DFT results

According to r2SCAN+U, Rb2VO(P2O7) (P212121) has a first-neighbor distance r(P–O) of 1.49 Å, a first-neighbor distance r(V–O) of 1.60 Å and a first-neighbor distance r(Rb–O) of 2.80 Å.